First-principles data

| formula | symmetry | case | method | remark | defect formation energy E^f for a mid-gap Fermi level [eV] | energetically most favorable charge state, Fermi level halfway between VBM and CBM [e] |
|---|---|---|---|---|---|---|
| rhombohedral BaTiO3 | R3m | La on Ti's site, with the pure elements as reservoirs | rev-vdW-DF2 with HSE06 band edges | not checked against measurements | 2.62 | -1 |